Calculated properties

At the r2SCAN+D3(BJ)-ATM level, a 2D form of HfZrS2Te2 (#10) (layer number N = 1) shows a cleavage energy of 0.28 J/m^2.